{"formula": "diffusion of the pair of substitutional Ag and a vacancy on Si sites along the (112)[1-10] symmetric tilt grain boundary in C11b WSi2", "xc": "RPBE", "remark": "not checked against measurements", "defect segregation energy, E_seg, from the WSi2 bulk to the boundary (negative for attraction) [eV]": -2.32}
{"formula": "N2H4 on clean GaAs(110)", "case": "undissociated, 0.74 molecules/nm²", "xc": "ωB97M-V//r²SCAN+rVV10", "remark": "the same calculation in r2SCAN+rVV10 missed its lab check", "E_slab+ads − E_slab − E_ads,free [eV]": -1.43}
{"formula": "wurtzite Al0.67Sc0.33N(0001) film sandwiched between two Mo(110) electrodes under short-circuit boundary conditions", "case": "8 cation planes thick, ordered alloy with zigzag chains of the rarer cation, bcc Mo strained to fit the film, single domain, with 1/3 O added for each outermost cation at its top interface, polarized toward the top interface", "xc": "LDA on r²SCAN+rVV10 geometries", "remark": "not checked against measurements; an interface reacted", "out-of-plane E-field in the film (negative if depolarizing) [MV/cm]": 1.3}
{"formula": "zinc-blende indium monophosphide", "case": "substitutional arsenic on the indium site (AsIn), charge +1, spin 1/2, about Td symmetry, nucleus: In with 4 P at 2.56 Å, 4.97 Å from the atom with the most spin, mean of 12 alike", "xc": "r²SCAN on HSE06 geometries", "local spin population from Voronoi analysis [electrons]": 0.000}
{"formula": "ferroelectric orthorhombic hafnium dioxide", "case": "complex formed by substitutional aluminum on the hafnium site and interstitial hydrogen (Al_Hf–H_i), charge +1, spin 1/2, about C1 symmetry, nucleus: O with 2 Hf at 2.04 to 2.13 Å and 1 O at 2.29 Å, with the most spin", "xc": "PBEsol on HSE06 geometries", "remark": "a lower, rearranged state exists; the electron may be partly the host's own", "isotropic part of the ¹⁷O hyperfine tensor [MHz]": -23.3, "A_dip(¹⁷O) (A∥ = A_iso + 2A_dip) [MHz]": -76.0, "¹⁷O quadrupole coupling constant [MHz]": -7.79, "local spin population from Voronoi analysis [electrons]": 0.492}
{"formula": "rearranged form of amorphous Si3N4 with NH2 and NH", "case": "one impact of a neutral 50 eV Ar atom, incident at 55° from the normal, on a line that passes 1.34 Å from H 2.4 Å below the top and 1.36 Å from N 3.0 Å below the top, slab at 0 K, depths below the host's highest atom, negative above it", "xc": "r²SCAN molecular dynamics", "remark": "one trajectory, not a mean; a learned potential made the glass", "projectile–nearest-atom separation at 26.6 fs [Å]": 1.85, "projectile–nearest-atom separation at 31.4 fs [Å]": 2.12, "projectile–nearest-atom separation at 43.6 fs [Å]": 1.62, "projectile–nearest-atom separation at 48.8 fs [Å]": 1.77, "projectile–nearest-atom separation at 83.6 fs [Å]": 2.78, "projectile–nearest-atom separation at 117.3 fs [Å]": 2.34}
{"formula": "TiAlN2", "sg": "I4_1/amd, #141", "case": "substitutional palladium on the titanium site (PdTi), atomically ordered alloy", "xc": "r2SCAN", "net Bader charge of palladium [e]": 0.58, "Pd magnetic moment [μ_B]": 0.25, "Ω_rel [Å3]": 4.5, "nearest Pd–N separation [Å]": 2.12}
{"formula": "NH2NH adsorbed on Mo(110) precovered with 4.5 N(CH3)2 per nm²", "case": "1.12 nm² cell", "xc": "rev-vdW-DF2", "remark": "the layer rearranges into a higher form than its reference, and a lower one may exist", "d_min(N–Mo), adsorbate N to surface Mo [Å]": 2.14, "r(N–H) within the adsorbate [Å]": 1.03, "N-N bond length of the adsorbed species [Å]": 1.45}
{"formula": "splitting of surface-bound SiBr3N(CH3)2 into surface-bound N(CH3)2 and SiBr3 on the Si-terminated (210) face of HfSi (b shortest, a longest)", "xc": "optB88-vdW//rev-vdW-DF2", "remark": "the same calculation in rev-vdW-DF2 missed its lab check; the path may rise further; a lower path, on which other bonds change too, may exist; only an estimate, as no saddle converged", "Ea from the adsorbed reactant [eV]": 0.49, "apparent activation energy relative to the gas-phase reactant [eV]": -0.74}
{"formula": "rutile TiO2–ZrO2 with (101) superlattice ordering", "case": "1 cation layers alternating with 3, unstressed Pc phase", "xc": "PBEsol", "remark": "not checked against measurements", "lowest non-acoustic phonon frequency at the gamma point (48-atom cell, LO-TO splitting omitted) [cm-1]": 85, "highest optical phonon frequency at q = 0 (48-atom cell, no non-analytical correction) [cm-1]": 779}
{"formula": "bare Cu2O(111) surface", "case": "O atom (bonded to H and C, and to Cu of the surface; donating an H bond to O) of intact adsorbed iPrOH, coverage = 0.81/nm2", "xc": "PBEsol ΔSCF on r²SCAN+rVV10 geometries", "remark": "not checked against measurements; another termination may be more stable; the surface is metastable, as it has a lower form; includes a rearrangement of the slab", "ΔEB O 1s vs. gas-phase iPrOH O bonded to H and C [eV]": 0.04}
{"formula": "reaction Co(tmeda)Cl2(g) + 2 SiH(CH3)3(g) → Co(s) + tmeda(g) + 2 SiCl(CH3)3(g) + H2(g)", "case": "tmeda: tetramethylethylenediamine", "xc": "r²SCAN+rVV10//rev-vdW-DF2", "remark": "this method missed its lab check, putting depositions too far uphill", "reaction energy (electronic) [eV]": -0.67, "reaction free energy at 200 °C with each gas at 1 bar [eV]": -1.31, "reaction free energy at 300 °C with each gas at 1 bar [eV]": -1.42, "reaction free energy at 400 °C with each gas at 1 bar [eV]": -1.53}
{"formula": "wurtzite gallium mononitride", "case": "complex formed by substitutional boron on the gallium site and substitutional indium on the gallium site (BGa–InGa), charge +1, C1 symmetry, local vibrational mode: the 2nd highest of 9", "xc": "r2SCAN", "harmonic vibrational frequency [cm-1]": 914, "ω_harm (defect B: ¹¹B → ¹⁰B) [cm-1]": 941}
{"formula": "silanol-terminated SiO2 (α-cristobalite, (101) face) with 4.9 single ≡Si–OH sites per nm²", "case": "Zn atom (in C6H18SbSi2Zn; bonded to Sb, and to O of the surface) of the adsorbed product of the step O-ZnCl* + Sb(SiMe3)3 → O-Zn(Sb(SiMe3)2)* + SiMe3Cl (earlier: ZnCl2 binds at O-H and loses Cl as HCl), coverage = 0.61/nm2", "xc": "PBEsol ΔSCF on r²SCAN+rVV10 geometries", "remark": "its lab check passed, but had no case like this; its calibration, in a metal, may not carry over; the product may have lower forms; less sure, as electrons probably drifted into a level that the hole pulls down", "binding energy Eb of the zinc 2p3/2 level with respect to the vacuum level of the surface without adsorbates (calibrated to one measured line) [eV]": 1027.75}
{"formula": "N_O point defect close to the interface of amorphous HfO2 on amorphous InGaZn4O7", "case": "a-InGaZn4O7 side, 4.0 Å from interface 2, local coordination 1 Ga + 2 Zn", "xc": "HSE06", "remark": "one site in one model; a metastable level; the glass itself may hold the carrier; not converged with the cell's size; this method missed its lab check; includes rebonding", "vertical defect level above the valence band edge of amorphous InGaZn4O7, charge state +3 to +2 [eV]": 2.74, "ionic relaxation energy in charge state +2 after a vertical transition from charge state +3 [eV]": 1.77, "configuration coordinate displacement ΔQ for the +3/+2 transition [amu^½ Å]": 11.6}
{"formula": "InF3(01-12) surface", "case": "reaction In(CF3COO)* + 2 F* → In vacancy + InF2(CF3COO)(g) at a top In atom (originally bonded to 6 F), 1.17 nm² surface cell", "xc": "ωB97M-V//r²SCAN+rVV10", "remark": "not checked against measurements", "desorption energy (E_des) of the etch product [eV]": 5.06}
{"formula": "adsorbed Cl2 on rutile TiO2(110) after fluorination to 5.2 terminal plus 5.2 bridging F per nm²", "case": "undissociated, 0.87 molecules/nm²", "xc": "r²SCAN+rVV10", "remark": "the surface is metastable, as it has a lower form", "deformation energy of the surface [eV]": 0.00, "energy cost of distorting the adsorbate from its free geometry to its adsorbed geometry [eV]": 0.00, "ΔE_int of the deformed adsorbate and slab [eV]": -0.27, "nonlocal dispersion contribution to the adsorption energy [eV]": -0.17, "change in vibrational zero-point energy (ZPE) due to adsorption [eV]": 0.01, "maximum adsorbate vibrational wavenumber (harmonic approximation) [cm-1]": 550}
{"formula": "bare CoSi2(111), ending in a Si-Co-Si trilayer", "case": "ordered monolayer of the amine C18H39N (R-NH2 → RNH2*, R = octadecyl), 5.47 molecules per nm², 2 per cell", "xc": "rev-vdW-DF2", "remark": "not checked against measurements", "bare-surface work function Φ0 [eV]": 5.30}
{"formula": "amorphous In-Zn oxide (In:Zn = 5:1)", "case": "O atom (neighbours In at 2.01 Å (which has 5 O), In at 2.08 Å (5 O), In at 2.09 Å (6 O)), defect-free, quenched sample 1, 1 eV broadening, energy scale calibrated to ZnO's measured peak", "xc": "LAK with a full core hole on r²SCAN geometries", "remark": "such values missed their lab check; a learned potential made the glass", "oxygen K-edge photoabsorption onset (defined by σ reaching 0.25 Mb) [eV]": 531.42, "centre of gravity of the oxygen K-edge X-ray absorption spectrum over 528–548 eV [eV]": 538.23, "E_peak (O K-edge XAS, peak 1 of 3) [eV]": 533.1, "O K-edge absorption peak energy (2nd of 3 peaks) [eV]": 536.8, "hν at O K-edge XAS peak 3 of 3 [eV]": 543.3}
{"formula": "splitting of surface-bound Si2H6 into adsorbed SiH3SiH2 and one hydrogen adatom on the silicon-terminated (10-12) face of NbSi2 precovered with 6.5 bromine atoms per square nanometer", "case": "surface cell area 1.53 nm²", "xc": "harmonic transition-state theory on RPBE//rev-vdW-DF2", "remark": "the surface itself rearranges; the layer rearranges into a higher form than its reference, and a lower one may exist; an adsorbed state may be short-lived; the saddle has no imaginary mode on a rigid slab; DFT didn't follow the whole path", "log10 kb (s⁻¹ per site, unit coverages) at 300 °C": 5.6}
{"formula": "amorphous In-Ga-Zn-O (In:Ga:Zn = 3:1:1)", "case": "O atom (bonded to 3 In at 2.08 to 2.13 Å) (the higher in coupling of 2 such), defect-free, melt-quenched sample 8", "xc": "LAK on r²SCAN geometries", "remark": "such values missed their lab check; a learned potential made the glass", "¹⁷O C_Q [MHz]": 4.99}
{"formula": "a-GaZnO (Ga:Zn = 1:1)", "case": "O atom (neighbours Ga at 1.85 Å (which has 4 O), Ga at 1.86 Å (4 O), Zn at 2.10 Å (3 O); 3.36 Å from the defect) at an O vacancy (charge 0; the missing O was bonded to 2 Ga and 1 Zn; nearest metals Ga at 1.6 Å, Zn at 1.7 Å, Ga at 2.8 Å, Zn at 3.0 Å and Ga at 3.2 Å)", "xc": "r2SCAN", "remark": "such values missed their lab check; a learned potential made the glass", "¹⁷O C_Q [MHz]": 5.73, "EFG asymmetry parameter η": 0.25}
{"formula": "interstitial Zn atom in hydrogenated amorphous silicon containing 10 at.% hydrogen", "case": "q = +2, midgap Fermi level, mean over the most stable site in each supercell", "xc": "r²SCAN+rVV10 on r²SCAN geometries", "remark": "not checked against measurements; a learned potential made the glass; charge or spin leaves the guest in some cells; the glass settled further in some cells", "solution energy relative to bulk Zn [eV]": 0.82, "solution energy relative to a free Zn atom [eV]": -0.87}
{"formula": "hafnium zirconate (HfZrO4)", "sg": "Pc, #7", "case": "substitutional yttrium on the zirconium site (YZr), polar orthorhombic phase, Hf and Zr in alternate (001) planes, charge 0, spin 1/2, about C1 symmetry, nucleus: O with 2 Hf at 2.08 to 2.12 Å and 1 Zr at 2.21 Å, 2.71 Å from the atom with the most spin", "xc": "HSE06", "remark": "a lower, rearranged state exists", "smallest-magnitude principal value of the ¹⁷O hyperfine tensor [MHz]": 0.73, "principal component of A(¹⁷O) with the second-largest magnitude [MHz]": 0.99, "principal component of A(¹⁷O) with the largest absolute value [MHz]": -25.5, "core-polarization contribution to the ¹⁷O isotropic hyperfine coupling constant [MHz]": 7.38}
{"formula": "2H-tungsten(IV) selenide", "sg": "P6_3/mmc, #194", "case": "complex formed by substitutional nitrogen on the selenium site and a selenium vacancy (NSe–VSe), 2H polytype, at the measured lattice, charge -1, C1 symmetry, local vibrational mode: the highest of 4", "xc": "r2SCAN", "remark": "the ground state's spin is unsure", "proportion of the vibrational mode's kinetic energy localised on the nitrogen of the defect": 0.97, "kinetic energy fraction of the mode localized on a W neighbor at 2.01 Å from the defect N": 0.02, "angle of the mode eigenvector to the crystallographic c axis at the defect's nitrogen atom [degrees]": 74}
{"formula": "pristine C54 TiSi2(001)", "case": "Cl atom (bonded to Ti of the surface; Cl-surface Ti 2.26 Å; one of 2 alike) of reacted GeCl4 (split into Ge (on Si) and 4 × Cl (on Ti)), coverage = 0.64/nm2", "xc": "PBEsol ΔSCF on r²SCAN+rVV10 geometries", "remark": "not checked against measurements; the thin slab distorts; the surface is metastable, as it has a lower form; other products may be lower", "BE(Cl 2p3/2) + Φ(adsorbate-free surface) − BE(Cl 2p3/2, Cl bonded to Ge in GeCl4 gas) [eV]": -4.66}
{"formula": "interstitial-type H defect near the interface of an orthorhombic Hf0.5Zr0.5O2(100) layer on non-crystalline Al2O3", "case": "host a-Al2O3, depth from interface 2: 2.1 Å, bonded neighbors: 1 O at q = +1, 1 Al at q = -1", "xc": "HSE06", "remark": "one site in one model; this method missed its lab check", "defect effective U parameter centered on charge state 0 [eV]": -3.58}
{"formula": "A-lanthanum(III) oxide", "case": "substitutional carbon on the lanthanum site (CLa), total magnetization (μB): 0 for q = +1, 1 for q = 0", "xc": "DD-r²SCAN", "remark": "one charge is never the lowest (negative U); the host also self-traps holes; such values missed their lab check", "Eem for hole capture at q = 0 (vertical, if radiative) [eV]": 4.06}
{"formula": "vanadium(III) nitride (VN)", "sg": "P-6m2, #187", "case": "substitutional zinc on the nitrogen site (Zn_N)", "xc": "PBEsol on r²SCAN geometries", "remark": "not checked against measurements; a structure wasn't relaxed in its final electronic state", "solution energy of Zn relative to bulk Zn and N2 [eV]": 9.44}
{"formula": "H/3C-SiC(001)-2×1", "case": "reaction NH3(g) + H* → NH2* + H2(g) (exchange with a surface group; the two bonds swap partners) at a surface Si atom, 1.52 nm² surface cell", "xc": "ωB97M-V//r²SCAN+rVV10", "remark": "not checked against measurements", "adsorption energy prior to reaction, negative for binding [eV]": -0.27, "ΔE_rxn from the separated reactants to the separated products [eV]": -0.33, "reaction energy from separated reactants to adsorbed products, before desorption [eV]": -0.39, "energy of desorption of the gaseous product [eV]": 0.06}
{"formula": "amorphous In-Ga-Zn-O (In:Ga:Zn = 4:1:1)", "case": "O atom (neighbours In at 2.02 Å (which has 5 O), In at 2.03 Å (6 O), Zn at 2.09 Å (5 O); 3.99 Å from the defect) at an O vacancy (charge +2; the missing O was bonded to 4 In; nearest metals In at 2.0 Å, In at 2.6 Å, In at 2.6 Å, In at 2.7 Å and In at 3.6 Å)", "xc": "r2SCAN", "remark": "not checked against measurements; a learned potential made the glass; includes a lasting rearrangement of the glass; without the cell's charged background, about 0.2 eV higher per unit of positive charge; with the core hole its sign may differ", "initial-state O 1s binding energy relative to the average for oxygen in the defect-free film [eV]": -0.75, "initial-state O 1s core-level binding energy shift relative to the same atom in the defect-free structure [eV]": -1.16}
{"formula": "diamond-cubic germanium", "case": "complex formed by a substitutional bismuth impurity and a substitutional phosphorus impurity (BiGe–PGe), at the measured lattice, charge +1, spin 1/2, about Cs symmetry, nucleus: Ge with 4 Ge at 2.44 to 2.45 Å, 10.46 Å from the atom with the most spin, mean of 2 alike", "xc": "PBEsol on HSE06 geometries", "remark": "this charge is never the stable one; the isotropic part lacks core polarization", "⁷³Ge Fermi contact hyperfine interaction [MHz]": -12.8, "anisotropic ⁷³Ge hyperfine coupling constant b (A∥ = a + 2b) [MHz]": -0.33}